Simulation summary

r²SCAN run on substitutional As on Si sites at the WSi2(110)/TiN(111) interface (tetragonal WSi2, Ti-terminated TiN), energetically preferred site, 0.71 nm² of interface per solute atom, 4:9 surface cells matched at 0.2°, mismatch strain of 1.2% and 0.4% taken up by TiN (remark: an idealized interface, with no sites tried inside the TiN) finished: shortest As-Ti distance from the solute = 2.44 Å, shortest As-W distance from the solute = 2.53 Å, shortest As-Si distance from the solute = 2.59 Å, QTAIM charge of the As solute = -0.77 e, As solute Voronoi volume = 13.8 Å^3